Simulation summary

InSb3Se3Te3 in Cm; PBE+D3(BJ); mean In-site bond distance (CN = 5): 2.817 Å
InSbTe3 in C2/m; PBE+D3(BJ); mean In-site bond distance (CN = 5): 3.064 Å